Q: What does DFT-r2SCAN give for TiW3(1 1 2) (space group Immm)?
A: The E_vac − E_F is 4.80 eV.